Computed values

Ti$_{4}$WC$_{5}$ (space group R-3m, rhombohedral), +0.8% biaxial strain in the (0001) plane / PBE / lattice constant a 3.090 Å / lattice constant c 37.54 Å / density 6.989 g/cm³ / mean distance to the nearest neighbour 2.172 Å / shortest distance from W to its first shell of neighbours 2.180 Å / longest distance from W to its first shell of neighbours 2.180 Å